DFT results

Crystal & Space group & System & Method & Result & observed \\
\hline
tetragonal RuCoAl2 & #123 & +2% axial strain in the [110] direction & GGA-PBEsol & cell volume per atom 12.5 Å³ per atom & - \\
hcp Co & #194 & -4.5% (0001) biaxial strain & MEAM (force field) & lowest optical-branch frequency at the BZ center (negative for an imaginary mode) 149.5 1/cm & - \\
orthorhombic CaTaNb2O6 & #38 & - & LDA & cell volume per atom 12.1 Å³ per atom & - \\
rhombohedral LiVO2 & #166 & -3% axial strain in the [0001] direction & PET-OMAD-S (machine-learned potential) & lowest optical-branch frequency at the BZ center (negative for an imaginary mode) 313.7 1/cm & - \\
hexagonal NbAs & #187 & - & GGA-PBE & density 7.844 g/cm³; mean distance to the closest neighbouring atom 2.639 Å; unit-cell edge length a 3.428 Å; unit-cell edge length c 3.490 Å; average As-site bond length (6 nearest neighbors) 2.639 Å & NbAs (tetragonal, I41md): density = 7.93 g/cm³ \\
trigonal Hg2ZnSTe2 & #156 & - & GGA-PBE & cell volume per atom 31.1 Å³ per atom & - \\
tetragonal YHfRu2 & #123 & -2.4% (001) biaxial strain & MACE-MPA-0 (machine-learned potential) & cell volume per atom 17.9 Å³ per atom & - \\
Sn3GeSe4 & Pm & +1% biaxial strain in the (001) plane, other dimensions held & optB88-vdW & computed bandgap energy 0.80 eV & - \\